DFT results

| Compound | Method | Si-F distance to the leaving ligand in the reactant [Å] | Total Wiberg-Mayer bond order to the leaving ligand | Relaxed force constant of the bond that breaks [N/m] | Bader charge on the leaving ligand in the reactant [e] | Electronic dissociation energy to unrelaxed fragments [kJ/mol] |
|---|---|---|---|---|---|---|
| the gas-phase reaction Si(SiH3)F3 → Si(SiH3)F2 + F | PBE0-D3(BJ) | 1.582 | 0.68 | 555 | -0.85 | 648 |